Calculated properties

formula	symmetry	system	theory	result
MnNiO2	No. 65	at p = 4 GPa	hybrid DFT (HSE06)	largest local spin magnetic moment μ_spin 4.404 μ_B
BaRhSbO6	No. 149	-	LDA+SOC	largest local spin magnetic moment μ_spin 0.985 μ_B; highest atom-resolved orbital moment mL in absolute value 0.032 μ_B